First-principles data

hexagonal Al3CuTa2 (space group P63/mmc) / r2SCAN / net transport spin polarization along the majority-spin direction 0.00 % / ωp,min over all directions 2.02 eV / largest principal value of the plasma frequency tensor 3.25 eV / resistivity × mean free path (ρλ) 36.9 10⁻¹⁶ Ω m² / best-axis ρλ product 23.0 10⁻¹⁶ Ω m² / ρλ figure of merit along the least favorable axis 53.0 10⁻¹⁶ Ω m²
orthorhombic AlFeTa (space group Cmcm) / r2SCAN / net transport spin polarization along the majority-spin direction 0.00 % / ωp,min over all directions 1.51 eV / largest principal value of the plasma frequency tensor 1.83 eV / resistivity × mean free path (ρλ) 31.5 10⁻¹⁶ Ω m² / best-axis ρλ product 27.2 10⁻¹⁶ Ω m² / ρλ figure of merit along the least favorable axis 34.7 10⁻¹⁶ Ω m²
tetragonal Co4Mn3Si (space group I4/mmm) / r2SCAN / net transport spin polarization along the majority-spin direction 100 % / ωp,min over all directions 2.78 eV / largest principal value of the plasma frequency tensor 2.94 eV / resistivity × mean free path (ρλ) 17.9 10⁻¹⁶ Ω m² / best-axis ρλ product 16.8 10⁻¹⁶ Ω m² / ρλ figure of merit along the least favorable axis 20.6 10⁻¹⁶ Ω m²
orthorhombic Al3Ni2La (space group Cmcm) / r2SCAN / net transport spin polarization along the majority-spin direction 0.00 % / ωp,min over all directions 2.89 eV / largest principal value of the plasma frequency tensor 3.76 eV / resistivity × mean free path (ρλ) 20.7 10⁻¹⁶ Ω m² / best-axis ρλ product 15.9 10⁻¹⁶ Ω m² / ρλ figure of merit along the least favorable axis 25.0 10⁻¹⁶ Ω m²